Simulation summary

With DFT (PBEsol), we obtain for Cu on the Si site in disilicon dinitride oxide [#36] (substitution level 1/16) (remark: doubtful: the cell isn't fully relaxed) a total magnetization of the cell of 3 μB and a maximum spin magnetic moment on a single atom of 0.886 μB.
With PBEsol+D3(BJ), we obtain for Sn on the Ga site (site 2 of 6) in Ga₃P₂As [#156] (substitution level 1/24) (remark: doubtful) a total magnetization of the cell of 0.002 μB and a maximum spin magnetic moment on a single atom of 0.000 μB.
With DFT (r2SCAN), we obtain for Cd on the Ta site in monoclinic lanthanum tantalate (substitution level 1/4) (remark: doubtful) a total magnetization of the cell of 1 μB.
Calculations on Cd substituting for Ti in LiNbO3-type ZnTiO3 [R3c] (1 in 8) with DFT (r2SCAN) yield a total magnetization of the cell of 2 μB and a maximum spin magnetic moment on a single atom of 0.301 μB.
With DFT (r2SCAN), we obtain for Zn substituting for Ag (3-fold site) in Ca2RuAg3O6 [C2/m] (1 in 9) (remark: not the ground state) a total magnetization of the cell of 8 μB and a maximum spin magnetic moment on a single atom of 1.720 μB.
Calculations on Er on the Mo site in scheelite-type strontium molybdate [#88] (substitution level 1/4) with DFT (PBEsol) yield a total magnetization of the cell of 6 μB and a maximum spin magnetic moment on a single atom of 3.146 μB.
With DFT (LDA), we obtain for C substituting for N in H4MnAs3NS6 [R3] (1 in 4) a total magnetization of the cell of 19 μB and a maximum spin magnetic moment on a single atom of 4.602 μB.
With DFT (r2SCAN), we obtain for Ge on the B site (site 1 of 2) in YAB (YAl₃B₄O₁₂) [#155] (substitution level 1/8) a total magnetization of the cell of 1 μB.
With r²SCAN+rVV10, we obtain for P substituting for Sn in Sr2SnO4 [P42/ncm] (1 in 4) (remark: doubtful) a total magnetization of the cell of 0.375 μB and a maximum spin magnetic moment on a single atom of 0.076 μB.
With DFT (PBEsol), we obtain for Ga on the Cd site (next to 4 S) in ordered Mg₀.₄Cd₀.₆S₀.₈Te₀.₂ [#119] (substitution level 1/15) (remark: doubtful) a total magnetization of the cell of 0.250 μB and a maximum spin magnetic moment on a single atom of 0.045 μB.
With optB88-vdW, we obtain for a neutral vacant I site in TlMnSbI₆ [#149] (27-site supercell) (remark: doubtful: the moment doesn't fit the electron count, so bands are partly filled on this k-mesh) a total magnetization of the cell of 15 μB and a maximum spin magnetic moment on a single atom of 4.570 μB.
Calculations on a neutral Te vacancy (site 4 of 4) in MoVTe4 [P-3m1] (36-atom cell) with r²SCAN+rVV10 (remark: doubtful: the moment doesn't fit the electron count, so bands are partly filled on this k-mesh) yield a total magnetization of the cell of 8.101 μB and a maximum spin magnetic moment on a single atom of 1.260 μB.
Calculations on a neutral Ag interstitial in RbAgI2 [I-4m2] (36-atom cell) with DFT (r2SCAN) (remark: doubtful: the moment doesn't fit the electron count, so bands are partly filled on this k-mesh) yield a total magnetization of the cell of 0.750 μB and a maximum spin magnetic moment on a single atom of 0.165 μB.
With DFT (PBEsol), we obtain for Rh substituting for Mg in zinc-blende MgSe [F-43m] (3.7% Rh) a total magnetization of the cell of 3 μB and a maximum spin magnetic moment on a single atom of 1.597 μB.
With DFT (PBEsol), we obtain for Hf on the Sc site in ScMnAsO [#129] (substitution level 1/8) (remark: doubtful) a total magnetization of the cell of 12.02 μB.
Calculations on neutral interstitial Cu in NaSrRhF₆ [#149] (27-site supercell) with vdW-DF-C09 yield a total magnetization of the cell of 1 μB and a maximum spin magnetic moment on a single atom of 0.514 μB.
With SOGGA, we obtain for a neutral vacant In site (site 1 of 2) in CdIn₂GeO₆ [#146] (40-site supercell) a total magnetization of the cell of 2.999 μB and a maximum spin magnetic moment on a single atom of 0.454 μB.
Calculations on Mg substituting for Al in AlVO4 [P2/c] (1 in 4) with DFT (LDA) yield a total magnetization of the cell of 1 μB and a maximum spin magnetic moment on a single atom of 0.457 μB.
Calculations on neutral Ti on the La site in LaYTiO₅ [#1] (32-site supercell) with DFT (r2SCAN) (remark: doubtful: the cell isn't fully relaxed) yield a total magnetization of the cell of 1 μB and a maximum spin magnetic moment on a single atom of 0.388 μB.
With DFT (PBEsol), we obtain for Sn on the Si site in Sr₃VSi₂O₈ [#164] (substitution level 1/6) a total magnetization of the cell of 9 μB and a maximum spin magnetic moment on a single atom of 2.140 μB.
Calculations on Al on the Zn site (3-fold site) in MgZn₂WO₆ [#146] (substitution level 1/8) with r²SCAN+D3(BJ) yield a total magnetization of the cell of 1 μB and a maximum spin magnetic moment on a single atom of 0.173 μB.
With WC, we obtain for a neutral Cr-on-Ti antisite in AgCrTiS4 [P2/m] (28-atom cell) a total magnetization of the cell of 14 μB and a maximum spin magnetic moment on a single atom of 2.877 μB.
With DFT (LDA), we obtain for P on the S site (4-fold site) in LaScNiS₃ [#11] (substitution level 1/12) (remark: doubtful) a total magnetization of the cell of 0.472 μB and a maximum spin magnetic moment on a single atom of 0.107 μB.
Calculations on a neutral Rb vacancy (12-fold site) in Rb3Mn2Br7 [I4/mmm] (24-atom cell) with PBEsol+U (remark: not the ground state) yield a total magnetization of the cell of 19 μB and a maximum spin magnetic moment on a single atom of 4.563 μB.
With DFT (PBEsol), we obtain for a neutral vacant H site in potassium hydride [#225] (32-site supercell) a total magnetization of the cell of 1 μB and a maximum spin magnetic moment on a single atom of 0.014 μB.
With DFT (LDA), we obtain for Zn substituting for B (site 2 of 5) in Al2B5N7 [R3m] (5% Zn) (remark: doubtful) a total magnetization of the cell of 0.083 μB and a maximum spin magnetic moment on a single atom of 0.022 μB.
Calculations on vanadium on the Ge site in orthorhombic germanium monosulfide [#62] (substitution level 1/16) with rVV10 yield a total magnetization of the cell of 3 μB and a maximum spin magnetic moment on a single atom of 2.319 μB.
Calculations on Pt on the B site in silver tetracyanoborate [#215] (substitution level 1/4) with DFT (PBEsol) yield a total magnetization of the cell of 1 μB and a maximum spin magnetic moment on a single atom of 0.126 μB.
With HSEsol, we obtain for Mo substituting for Cu in SrCuO2 [Cmcm] (1 in 8) (remark: doubtful: the run may have ended in a false, metastable or unconverged electronic or spin state) a total magnetization of the cell of 3 μB.
Calculations on Ca on the Ti site (site 1 of 2) in BTO [#20] (substitution level 1/6) with MVS (remark: doubtful) yield a total magnetization of the cell of 2.02 μB and a maximum spin magnetic moment on a single atom of 0.446 μB.
With DFT (PBEsol), we obtain for Au on the Ga site (2-fold site) in iron trigallide [#136] (4.17% Au-doped) (remark: doubtful: the moment doesn't fit the electron count, so bands are partly filled on this k-mesh) a total magnetization of the cell of 1.604 μB and a maximum spin magnetic moment on a single atom of 0.545 μB.
With GAM, we obtain for Cr on the Ge site in stannite copper zinc germanium selenide (substitution level 1/4) a total magnetization of the cell of 2 μB and a maximum spin magnetic moment on a single atom of 3.055 μB.